Crystal & Space group & Case & Theory & Remark & Result \\
\hline
SiSn & P3m1 & Ga(Si) defect (next to 1 Si and 3 Sn), 1 in 12 & PET-OMat-S (machine-learned potential) & - & substitution energy -0.11 eV \\
Mg4Sn2SiGeN8 & P1 & - & LAK & doubtful: it includes the strain energy of another functional's geometry & enthalpy of mixing ΔH_mix from the Pc end members Mg₂SnGeN₄ and Mg₂SnSiN₄ 2.700 meV/atom \\
Al₂GeSiO₇(010) slab & Cm & 11.8 Å film & HSE06@PBE & - & calculated Eg^dir 4.881 eV \\
cesium trichlorotitanate(III) & Pm-3m & - & PBEsol & not the ground state & DOS near EF (about ±0.4 eV) 0.566 states/eV per atom; spin polarisation in the vicinity of the Fermi level 95.28 %; maximum local spin moment 1.360 μB \\